EAM (force field) run on tetragonal FeNi6Pt in #123, under biaxial strain of +1% in the (110) plane finished: volume = 11 Å^3/atom
DFT-LDA run on orthorhombic magnesium chromite in #36, uniaxial strain ε = +1% along [001] finished: total magnetic moment per atom = 0.0 μ_B/atom
DFT (PBEsol) run on trigonal N2TaTi in #156, cell parameters taken from TiWN2 finished: average nearest-neighbour interatomic distance = 1.932 Å, mean distance d_avg of the 4 nearest atoms from the Ta site = 2.063 Å
LDA (VWN) run on InGaPSb in P3m1, +1% biaxial strain in the (0001) plane, other dimensions held finished: calculated electronic band gap = 0.0 eV
DFT (PBE) run on half-Heusler titanium nickel tin, +2.25% biaxial strain parallel to (001), zero out-of-plane strain finished: strain energy = 14.64 meV atom⁻¹, average in-plane normal stress (+ tensile, − compressive) = 5.890 GPa
DFT (PBEsol) run on tetragonal Cs2I6Pd in #139 finished: volume = 39 Å^3/atom
DFT (PBEsol) run on FeCo2Ni in P4mm, on the lattice of FeCo2Pd finished: total magnetic moment per atom = 1.7 μ_B/atom
GFN1-xTB (tight binding) run on MoNb2S6Se2W, freestanding sheet, strained +0.75% along both in-plane axes (remark: doubtful: the gap is so narrow that the bands may be crossed or inverted) finished: calculated minimum vertical band gap = 0.040 eV